hexagonal LuOs2 in P6_3/mmc, orientation-averaged, single crystal, diffuse surface scattering (p = 0) / RPBE + a Boltzmann size-effect model (remark: not checked against measurements; its bulk resistivity comes from a calculation that missed its lab check; the mean free path is too short for Boltzmann transport to be reliable) / thin-film resistivity at 295 K (5 nm thick) 106 μΩ cm / thin-film resistivity at 295 K (10 nm thick) 98.9 μΩ cm / thin-film resistivity at 295 K (20 nm thick) 95.5 μΩ cm / thin-film resistivity at 295 K (50 nm thick) 93.5 μΩ cm
cubic Au2TiAl in Fm-3m, orientation-averaged, single crystal, diffuse surface scattering (p = 0) / RPBE + a Boltzmann size-effect model (remark: not checked against measurements; its bulk resistivity comes from a calculation that missed its lab check; the lattice has imaginary phonons at 295 K in one or more functionals) / thin-film resistivity at 295 K (5 nm thick) 64.0 μΩ cm / thin-film resistivity at 295 K (10 nm thick) 57.4 μΩ cm / thin-film resistivity at 295 K (20 nm thick) 54.3 μΩ cm / thin-film resistivity at 295 K (50 nm thick) 52.6 μΩ cm
antifluorite Rh2As, orientation-averaged, single crystal, diffuse surface scattering (p = 0) / PBEsol + a Boltzmann size-effect model (remark: not checked against measurements; its bulk resistivity comes from a calculation that missed its lab check) / thin-film resistivity at 295 K (5 nm thick) 13.0 μΩ cm / thin-film resistivity at 295 K (10 nm thick) 8.98 μΩ cm / thin-film resistivity at 295 K (20 nm thick) 6.71 μΩ cm / thin-film resistivity at 295 K (50 nm thick) 5.24 μΩ cm
tetragonal LuNi2Ge2 in I4/mmm, orientation-averaged, single crystal, diffuse surface scattering (p = 0) / r2SCAN + a Boltzmann size-effect model (remark: not checked against measurements; its bulk resistivity comes from a calculation that missed its lab check) / thin-film resistivity at 295 K (5 nm thick) 37.5 μΩ cm / thin-film resistivity at 295 K (10 nm thick) 31.4 μΩ cm / thin-film resistivity at 295 K (20 nm thick) 28.3 μΩ cm / thin-film resistivity at 295 K (50 nm thick) 26.5 μΩ cm